Simulation summary

Compound  System  Method  Remark  Mean optical permittivity
P42/nmc ZrO2 containing 3.12 cation% La, 3.12 cation% Sc and compensating vacancies on 1.56% of O sites  fully relaxed, single Zr30LaScO63 SQS  PBEsol  not checked against measurements  5.52
t-Hf0.25Zr0.75O2:Al (P42/nmc) with 12.5% Al on the cation sublattice and 3.12% charge-compensating V_O on the O sublattice  fully relaxed, single Zr21Hf7Al4O62 SQS  HSE06  not checked against measurements; the tetragonal cell is distorted, and is tetragonal only on average  4.43
polar orthorhombic (Pca21) HfO2 with Al on 3.12% of the cation sites and H on 1.56% of the anion sites  fully relaxed, single Hf31AlO63H SQS  r²SCAN+rVV10  not checked against measurements  4.71
monoclinic P21/c Hf0.25Zr0.75O2 with 3.12% cation-site Ba doping and 1.56% of O sites vacant for charge compensation  fully relaxed, single Zr24Hf7BaO63 SQS  LDA  not checked against measurements  5.21
monoclinic P21/c HfO2 with 6.25% cation-site K doping and 4.69% of O sites vacant for charge compensation  fully relaxed, single Hf30K2O61 SQS  LDA  not checked against measurements  4.81